First-principles data

MnFe$_3$ (Fm$\bar{3}$m), (110) facet | r2SCAN | surface energy 2.16 J m-2